Calculated properties

Q: What does HSE06 give for an atomically thin sheet of CrSe8V3 [R-3m] (2L)?
A: The work function Φ is 5.8 eV.

Q: What does r²SCAN give for LiO6RuSr2 [Fm-3m]?
A: The length of lattice vector a is 7.794 Å.